{"compound": "YInO2", "space_group": "R-3m", "method": "HSE06 hybrid DFT", "remark": "without LO-TO splitting", "top zone-centre optical mode [cm^-1]": 575}
{"compound": "AlTlHgSeTe3", "space_group": "P1", "method": "DFT (PBEsol)", "elastic-constant Debye temperature TD [K]": 157.0}
{"compound": "TaVGa", "space_group": "Imma", "system": "+0.5% biaxial strain in the (100) plane", "method": "HSE12s", "average DOS within approximately ±0.2 eV of the Fermi level [states/eV per atom]": 0.511, "energy difference ΔE with respect to the unstrained lattice [meV atom⁻¹]": 0.942, "mean in-plane normal stress in the tension-positive convention [GPa]": 1.975}
{"compound": "MgZr3", "space_group": "Pmmm", "method": "HISS", "remark": "without LO-TO splitting", "top zone-centre optical mode [cm^-1]": 241}
{"compound": "ordered Mg0.4Cd0.6S", "space_group": "R3m", "system": "-0.75% equibiaxial strain in (0001)", "method": "DFT (PBEsol)", "mean atomic volume [Å3/atom]": 23.6}
{"compound": "HgNi2Sc3", "space_group": "P4/mmm", "system": "fixed Sc3Ni2Zn cell", "method": "r2SCAN meta-GGA", "computed energy band gap [eV]": 0.00}
{"compound": "AlPd3", "space_group": "Pm-3m", "system": "fixed Pd3In cell", "method": "r2SCAN meta-GGA", "lowest q = 0 optical phonon frequency ν_opt (minus sign if imaginary) [cm^-1]": 90.80}
{"compound": "ordered ScAl0.5Ga0.5", "space_group": "P4/mmm", "system": "fixed Sc2ZnGa cell", "method": "DFT (PBEsol)", "average DOS within approximately ±0.2 eV of the Fermi level [states/eV per atom]": 0.405, "⟨vF⟩ [10⁵ m/s]": 3.853, "direction-averaged Drude plasma frequency [eV]": 3.545, "intraband plasma energy for polarisation parallel to the basal plane [eV]": 3.532, "ħω_p,c [eV]": 3.571, "ρ × λ (directional average) [10⁻¹⁶ Ω m²]": 19.88}
{"compound": "MoTaN", "space_group": "P4/nmm", "method": "WC", "heat of formation [eV per atom]": -1.06}
{"compound": "Bi6In3Ca2Sr", "space_group": "C2/m", "method": "PET-MAD-S 1.6 (machine-learned potential)", "heat of formation [eV per atom]": -0.47}
{"compound": "ZnAuRuZr", "space_group": "Pmmm", "method": "r2SCAN meta-GGA", "average DOS within approximately ±0.2 eV of the Fermi level [states/eV per atom]": 0.491, "⟨vF⟩ [10⁵ m/s]": 4.592, "direction-averaged Drude plasma frequency [eV]": 4.405, "ρ × λ (directional average) [10⁻¹⁶ Ω m²]": 13.14}
{"compound": "CdBaB2O5", "space_group": "C2", "method": "r2SCAN+D3(BJ)", "static k value": 9.7}